Simulation summary

Q: What does optB88-vdW//rev-vdW-DF2 give for the reaction Mo((CH3)3CN)2(N(CH3)2)2* → Mo(CH3C(CH2)(CH3)N)((CH3)3CN)(N(CH3)2)2* + H* on Mo(110) (remark: this method puts whole depositions too far uphill)?
A: The reaction energy (each species adsorbed separately) is -0.25 eV.

Task: estimate the RPBE//rev-vdW-DF2 result for the surface reaction SiH2N(C(CH3)(NCH3))(CH3)(ads) → Me-amd(ads) + SiH2(ads) on Ru(10-11) (Me-amd: N,N'-dimethylacetamidinate) (remark: not checked against measurements).
Answer: reaction energy (each species adsorbed separately) -0.64 eV